Computed values

According to DFT-r2SCAN, ZnCd₃Se₄ in P4̄3m has a formation energy of -0.8 eV per atom. According to PBEsol+D3, Be₂Mg₂STe₃ in P4̄m2 has a formation energy of -0.6 eV per atom. At the DFT-HSE06 level, TiPtCu₂ in P4/mmm (remark: doubtful: a missing or small moment may come from starting with too little spin, or none) shows a formation energy of -0.3 eV per atom. According to rVV10, AgYTe₂ in R3m has a formation energy of -0.7 eV per atom. According to DFT-r2SCAN, TiIrPtCo in Pmmm has a formation energy of -0.6 eV per atom. At the r²SCAN+D3(BJ) level, CaB₂ZrS₃O₃ in P1 (remark: doubtful: it includes the strain energy of another functional's geometry) shows a formation energy of -2.2 eV per atom. According to DFT-HSE06, BaPdIn in P6̄m2 has a formation energy of -0.6 eV per atom. According to DFT-r2SCAN, HgP₂ in C2/m has a formation energy of 0.4 eV per atom. According to AM05, Li₃PO₄ in I4̄2m has a formation energy of -2.5 eV per atom. When Li3PO4 (lithiophosphatite) is measured, the formation enthalpy is -2092 kJ/mol (298 K). At the rVV10 level, Ge2MoSiO6 in R3 shows a formation energy of -1.8 eV per atom. At the DFT-PBEsol level, LaHTeS in Pm shows a formation energy of -1.1 eV per atom. At the DFT-HSE06 level, PbSnSSe in Cm shows a formation energy of -0.5 eV per atom. At the optB88-vdW level, Cu₃VS₃Te in R3m shows a formation energy of -0.6 eV per atom. According to SevenNet-l3i5 (machine-learned potential), TiMo3Ga2C2 in P3m1 has a formation energy of -0.4 eV per atom. At the DFT-HSE06 level, Nb₄B₂SnSe in P6̄m2 shows a formation energy of -0.7 eV per atom. According to DFT (LDA), Ba₂Sc₂P₂N in I4/mmm (remark: doubtful: it includes the strain energy of another functional's geometry) has a formation energy of -1.5 eV per atom. According to DFT-PBEsol, RuCo₂Al₃ in P4/mmm has a formation energy of -0.6 eV per atom. At the r²SCAN+D3(BJ)-ATM level, KInO2 in P63/mmc shows a formation energy of -1.9 eV per atom. At the DFT-PBEsol level, MgInGa₄S₈ in F4̄3m shows a formation energy of -0.7 eV per atom. At the r²SCAN+rVV10 level, MnV₃Se₈ in P3̄m1 shows a formation energy of -0.8 eV per atom. At the DFT (LDA) level, Mg2CuGaSe4 in I-42m (remark: doubtful: it includes the strain energy of another functional's geometry) shows a formation energy of -0.8 eV per atom. According to PET-OMat-S (machine-learned potential), Sc₃Zr in P6̄m2 has a formation energy of 0.0 eV per atom. According to AM05, SrYAgS₂Se in Cmcm (remark: doubtful: it includes the strain energy of another functional's geometry) has a formation energy of -1.6 eV per atom. At the r²SCAN-L level, Al8CoPtNi2 in C2/m shows a formation energy of -0.4 eV per atom.